KI2 [C2/m] was studied in PBEsol, where its mean electron effective mass equals 0.57 electron masses.
Within PBEsol, MgHgS2 [Pmn21] is found to have a mean electron effective mass of 0.15 electron masses.
Within HSE12, RhAsP [P21] (remark: doubtful) is found to have a mean electron effective mass of 0.71 electron masses.
Ga5P2As2Sb [C2] was studied in TM, where its mean electron effective mass equals 0.07 electron masses.
Mg2CdZnO4 [P3m1] was studied in SOGGA, where its mean electron effective mass equals 0.23 electron masses.
A sheet of ZrSn4S10 [C2/m] (2 layers) was studied in EV93 (remark: doubtful), where its mean electron effective mass equals 1.21 electron masses.
Within r2SCAN+D4, In3Ga2P3Sb2 [Cm] is found to have a mean electron effective mass of 0.05 electron masses.
CaMg5As4 [P-3m1] was studied in r2SCAN+D4, where its mean electron effective mass equals 0.38 electron masses.
TlNbOF4 [C2] was studied in HLE16 (remark: doubtful), where its mean electron effective mass equals 2.24 electron masses.
Within TASK, IrSbTe [P213] is found to have a mean electron effective mass of 2.04 electron masses.
Within N12, a 2D sheet of In2HfSe3 [P21/m] (1 layer) is found to have a mean electron effective mass of 0.50 electron masses.
Within PBEsol, BeZnTe2 [Cm] (remark: doubtful) is found to have a mean electron effective mass of 0.55 electron masses.
Within PBEsol, GaAl2PSb2 [Cm] is found to have a mean electron effective mass of 0.23 electron masses.
BaSr2Bi2 [P-3m1] was studied in PBEsol (remark: doubtful), where its mean electron effective mass equals 0.41 electron masses.
Within GLLB-SC, Mg2GaSbN4 [Pmc21] is found to have a mean electron effective mass of 0.22 electron masses.
Ba2CaAg2S4 [C2/m] was studied in vdW-DF-C09, where its mean electron effective mass equals 0.29 electron masses.
GaAl3BAs5 [R3m] was studied in MS-PBEl, where its mean electron effective mass equals 0.13 electron masses.
Within SCAN, Ba2PN3 [Cmcm] is found to have a mean electron effective mass of 0.56 electron masses.
CsAlSe2 [Ama2] was studied in N12-SX, where its mean electron effective mass equals 0.33 electron masses.
GaAl3P2Sb2 [Cm] was studied in WC (remark: doubtful), where its mean electron effective mass equals 0.16 electron masses.
Sc3Ag3TeSe5 [P31m] was studied in r2SCAN, where its mean electron effective mass equals 0.63 electron masses.
Within r2SCAN+rVV10, Sn2Ge2STe3 [Pm] is found to have a mean electron effective mass of 0.18 electron masses.
Within PBEsol, Ca2MoWO8 [P2/c] is found to have a mean electron effective mass of 3.25 electron masses.
Within LDA, RbAgS3 [C2/c] is found to have a mean electron effective mass of 0.54 electron masses.
ZrTiSnS6 [R3] was studied in rVV10 (remark: doubtful: the gap is so narrow that the bands may be inverted), where its mean electron effective mass equals 0.82 electron masses.
Within r2SCAN, KCuH2 [I-42d] (remark: doubtful) is found to have a mean electron effective mass of 0.41 electron masses.
Within HSE06, YFeF6 [Fm-3m] (remark: doubtful) is found to have a mean electron effective mass of 4.53 electron masses.
Al5PSbAs3 [Cm] was studied in WC, where its mean electron effective mass equals 0.32 electron masses.
Within HSE12s, HfZr2S2Se4 [Cm] (remark: doubtful) is found to have a mean electron effective mass of 0.56 electron masses.
Bi2Si2O7 [C2/m] was studied in r2SCAN+D3(BJ)-ATM, where its mean electron effective mass equals 0.70 electron masses.
Fe2Sb2SeS [P-1] was studied in r2SCAN (remark: doubtful), where its mean electron effective mass equals 3.71 electron masses.
Within rVV10, SrH2S2 [P-3m1] is found to have a mean electron effective mass of 0.60 electron masses.